Simulation summary

formula & space group & case & method & remark & result \\
\hline
one O atom on free-standing monolayer h-BN with a four-atom hole (one N and its three neighbours) & - & - & rev-vdW-DF2 on r2SCAN+rVV10 geometries & barely checked against measurements & E(host) + E(free atom) − E(host + atom) at the lowest-energy site 5.11 eV \\
bare Ir(111) & - & N atom (in C8H24N4Ta; bonded to 2 C and Ta; one of 2 alike) of the adsorbed product of the step Ta(NMe2)5 → Ta(NMe2)4* + NMe2*, coverage 0.98 per nm² & RPBE ΔSCF on r2SCAN+rVV10 geometries & not checked against measurements; the product may have lower forms; a charge-transfer final state, so the main line may lie higher & core-level N 1s binding-energy shift (relative to N bonded to 2 C and Ta in gaseous Ta(NMe2)5, a mean over 5 such atoms, after adding the adsorbate-free surface's work function) 0.45 eV \\
Ce-doped layered hexagonal ZnO with charge-compensating cation vacancies (Ce on 2.08%, vacancies on 2.08% of cation sites), layers held flat & - & fully relaxed, single Zn46CeO48 SQS & HSE06 on r2SCAN+rVV10 geometries & not checked against measurements & valence band top measured from that of the wurtzite phase, using anion alignment -0.09 eV; ΔCBM vs. wurtzite, anion alignment 0.04 eV \\
precursor complex in the gas-phase ligand metathesis of Ga(C2H5)3 with SiH3N(CH3)2 yielding Ga(N(CH3)2)(C2H5)2 and SiH3CH2CH3 & - & singlet state & r2SCAN-D4//ωB97X-D3(BJ) & not checked against measurements & H(298 K) − ΣH(free reactants, 298 K) -65.2 kJ mol⁻¹ \\
W_Ti in C49-TiSi2(021) (Si termination, site depth 4.2 Å) & - & setting with a < c < b & RPBE on rescaled rev-vdW-DF2 geometries & the same calculation in rev-vdW-DF2 missed its lab check on pure metals; the real surface would probably be partly covered by its own adatoms & substitutional energy of W at the Ti site (μ_W and μ_Ti from the pure solids) 1.35 eV; energy change on moving the impurity to this site from an equivalent site 4.5 Å below the surface -0.11 eV \\
non-crystalline Ga-Zn oxide of metal composition Ga:Zn = 2:1 & - & O atom (neighbours Ga at 1.86 Å (which has 5 O), Ga at 1.87 Å (5 O), Zn at 1.93 Å (4 O); 3.87 Å from the defect) at an O vacancy holding one H (charge +1; as H on metal; the missing O was bonded to 3 Ga; nearest metals Ga at 1.6 Å, Ga at 2.2 Å, Ga at 2.7 Å, Zn at 3.2 Å and Ga at 3.5 Å) & HSE06 on r2SCAN geometries & such values missed their lab check; a learned potential made the glass & NQCC C_Q for ¹⁷O 4.88 MHz; asymmetry ηQ of the quadrupole coupling tensor 0.40 \\
Si DB (3 C back-bonds) with N on the Si site, SiO2/4H-SiC(11-20) near-interface & - & depth 0.8 Å in 4H-SiC, interface 2 & HISS & one site in one model; not checked against measurements & passivation reaction energy (negative if exothermic) exchanging atoms with N2 molecules and Si (Fermi level at mid-gap of 4H-SiC) 2.57 eV \\
monoclinic HfO2 & P21/c & La on Hf's site next to W on Hf's site, charge 0, spin 1/2, about C1 symmetry & HSE06 & - & total spin population on the Hf atoms 0.03 electrons; total spin population on the La atoms 0.00 electrons; total spin population on the O atoms 0.22 electrons; total spin population on the W atoms 0.74 electrons \\
trigonal Ni2Al3 & P-3m1 & point defect Na_Al, lowest-energy inequivalent site, rich limits bounded by the elemental phases or spontaneous vacancy formation, competing compounds not considered & RPBE on r2SCAN geometries & not checked against measurements & defect formation energy of dissolved Na, Ni-rich chemical potentials, bulk Na reference 1.93 eV; defect formation energy of dissolved Na, Al-rich chemical potentials, bulk Na reference 2.92 eV \\
amorphous In-Ga-Zn oxide (In:Ga:Zn = 1:1:4) & - & In atom (bonded to 4 O; to 5 O without the defect; 2.14 Å from the defect) at an O vacancy (charge 0; the missing O was bonded to 1 In, 1 Ga and 2 Zn; nearest metals Ga at 1.6 Å, Zn at 1.7 Å, In at 2.1 Å, Zn at 2.6 Å and Ga at 3.3 Å) & r2SCAN & such values missed their lab check, which had only other elements; a learned potential made the glass & C_Q(¹¹⁵In) 226 MHz; asymmetry ηQ of the quadrupole coupling tensor 0.60 \\
Ni & Fm-3m & B step (close-packed, with a triangular microfacet) on the (111) surface, unreconstructed, one layer high, from the vicinal (331) surface with terraces 5.0 Å wide, for the Ni atom with 7 neighbours within 2.94 Å & PBEsol & - & displacement Δz from the ideal bulk site along the outward normal of the vicinal surface -0.11 Å; mean signed deviation of bond lengths from their bulk values -1.8 %; centroid of the occupied d-projected DOS with respect to EF -1.68 eV; magnetic moment on the atom 0.74 Bohr magnetons \\
surface obtained by adsorbing 5.5 HCl per nm² on the bare (001) face of anatase TiO2 & - & removal of one surface atom as H2O(g), surface area of 1.28 nm² per cell & rev-vdW-DF2//r2SCAN+rVV10 & not checked against measurements; a rebuilt layer, which a real surface needn't reach; an upper bound; the starting surface has a lower form & removal energy at the easiest site found, with any ligands taken from the surface 0.94 eV \\
cadmium(II) telluride (CdTe) & - & point defect Ag_Cd, charge -1, atom: Cd with 4 Te at 2.80 to 2.85 Å, 4.6 Å from the defect & r2SCAN & - & QTAIM atomic charge of Cd in the ground state 0.59 e; change in Cd Bader charge relative to the perfect crystal -0.01 e \\
individual S atom on the (110) surface of Al & - & - & r2SCAN+rVV10 & this method missed its lab check on barriers; a lower route may have been missed & lowest hopping diffusion barrier 0.469 eV; hopping diffusion barrier along the second easiest direction 0.565 eV \\
pristine Ru(0001) & - & band of the antisymmetric deformation of CH3 bonded to Pt (6 modes per cell) at the reacting site after the step Pt(MeCp)Me3 → C9H15Pt* + H* (Pt(MeCp)Me3 dissociates at a C-H bond of the ring's methyl), in-plane cell area of 1.0 nm² & rev-vdW-DF2 & not checked against measurements; the product may have lower forms & infrared intensity I⊥ (per cell, field perpendicular to the surface plane) 6.8 km/mol \\
a-Ta2O5 (4.7 OH/nm²) & - & N atom (in C9H24N3Zr; bonded to 2 C and Zr; N-C 1.45 to 1.46 Å, N-Zr 2.07 Å) of the adsorbed product of the step O-H* + Zr(NEtMe)4 → O-Zr(NEtMe)3* + HNEtMe, surface coverage 0.79 nm⁻² & HSE06 ΔSCF on r2SCAN+rVV10 geometries & its lab check passed, but had no case like this; one small patch, and a learned potential made the glass; the surface is metastable, as it has a lower form; the product may have lower forms & N 1s binding energy (referenced to the vacuum level of the adsorbate-free surface, calibrated to one measured line) 402.02 eV \\
reaction Hf(N(CH3)2)4(g) + 1/3 Si3H8(g) → HfSi(s) + 4 CH3NCH2(g) + 10/3 H2(g) & - & - & RPBE//rev-vdW-DF2 & this method missed its lab check, putting depositions too far uphill & ΔE_elec of reaction 4.11 eV; Gibbs reaction energy at 200 °C, all gases at 1 bar each -0.36 eV; Gibbs reaction energy at 300 °C, all gases at 1 bar each -1.14 eV; Gibbs reaction energy at 400 °C, all gases at 1 bar each -1.93 eV \\
interstitial O in a non-crystalline In-Ga-Zn mixed oxide (In:Ga:Zn = 3:1:2 by moles of metal) & - & site whose q = 0 relaxed structure is a peroxide, cation distances 1.93 Å (Zn) and 2.44 Å (In) for one O, 2.27, 2.31 and 2.32 Å (all In) for the other & HSE06 (relaxed in HSE06) & a learned potential made the glass; not checked against measurements, and a related check on crystals missed; one site in one model; includes a lasting rearrangement of the glass & E(0/2-) - E_VBM 1.27 eV \\
non-crystalline In-Ga oxide of metal composition In:Ga = 2:1 & - & O atom (bonded to 3 In and 1 Ga; 2.89 Å from the defect) at interstitial H (charge +1; as a hydroxyl; nearest metals Ga at 2.6 Å, In at 2.7 Å, In at 2.8 Å, In at 2.8 Å and Ga at 3.1 Å) & r2SCAN & such values missed their lab check; a learned potential made the glass; the sign means little, as η is near 1 & NQCC C_Q for ¹⁷O -2.35 MHz; asymmetry ηQ of the quadrupole coupling tensor 0.99 \\
amorphous In-Ga-Zn oxide (In:Ga:Zn = 3:2:1) & - & In atom (bonded to 5 O; to 6 O without the defect; 2.26 Å from the defect) at an O vacancy (charge +2; the missing O was bonded to 2 In, 1 Ga and 1 Zn; nearest metals In at 2.3 Å, In at 2.3 Å, Ga at 2.3 Å, Zn at 2.4 Å and Ga at 3.6 Å) & HSE06 on r2SCAN geometries & such values missed their lab check, which had only other elements; a learned potential made the glass; includes a lasting rearrangement of the glass & C_Q(¹¹⁵In) -311 MHz \\
stibnite diantimony trisulfide & Pnma & point defect Rh_Sb, Wyckoff position 4c, coordinated by 5 S at an average distance of 2.70 Å & HSE06 & this charge state isn't settled & shortest Rh–S separation, defect charge +2 2.23 Å; displacement of Rh from the lattice site in charge state +2 0.45 Å; shortest Rh–S separation, defect charge 0 2.23 Å; displacement of Rh from the lattice site in charge state 0 0.34 Å; shortest Rh–S separation, defect charge -4 2.32 Å; displacement of Rh from the lattice site in charge state -4 0.43 Å \\
low-density a-InGaZnO4 model with ρ = 5.24 g·cm⁻³ & - & O atom (bonded to 1 In, 1 Ga and 1 Zn; 2.32 Å from the defect) at interstitial H (charge +1; as a hydroxyl; nearest metals Zn at 2.5 Å, Zn at 2.6 Å, Ga at 3.3 Å, Zn at 3.4 Å and In at 3.4 Å) & LAK on r2SCAN geometries & such values missed their lab check; a learned potential made the glass; includes a lasting rearrangement of the glass & NQCC C_Q for ¹⁷O 2.21 MHz \\
Cu2O & Pn-3m & Zn on Cu's site next to interstitial H, charge 0, C1 but nearly Cs symmetry, local vibrational mode: the 2nd highest of 3 & HSE06 at r2SCAN's lattice & the structure may be metastable in r2SCAN & harmonic vibrational frequency 853 1/cm \\
Rh(acac)3 adsorbed on B-precovered Rh(211) (11.2 B/nm²) & - & 1.78 nm² cell, acac: acetylacetonate & r2SCAN+rVV10//rev-vdW-DF2 & the same calculation in rev-vdW-DF2 missed its lab check on clean surfaces; the surface itself rearranges; the clean surface was searched harder than the layer; the slab's lower magnetic state isn't used & change in E_ads with respect to the pristine surface (positive = less strongly bound) 0.35 eV \\